First-principles data

Compound	Case	Functional	Remark	Result
clean distorted cubic-phase TaN(100)	trimethoxy(propyl)silane adsorbed, 1.54 nm² cell	r2SCAN+rVV10	a structure isn't fully relaxed; the ideal slab's distortion is peculiar to this cell	adsorption-induced dipole moment per cell, positive if its positive end points away from the surface 0.65 e Å; adsorbate-induced work function shift -0.82 eV; ZPE correction to the adsorption energy 0.07 eV; entropy change upon adsorption within the harmonic approximation, T = 250 °C, p = 1 bar -264 J/(mol K)
Si(100)-(2×1), with one H on each dimer atom, carrying the product of RuO4 → RuO3* + O* (with further changes of bonds, opening one of the surface's Si-Si bonds, with one of its O inserted into a bond of the surface)	H2 adsorbed, 1.18 nm² cell	r2SCAN+rVV10	the precursor's own reaction is doubtful; the reference surface relaxed to a lower form	adsorption-induced dipole moment per cell, positive if its positive end points away from the surface 0.00 e Å; ZPE correction to the adsorption energy 0.05 eV; entropy change upon adsorption within the harmonic approximation, T = 250 °C, p = 1 bar -68 J/(mol K)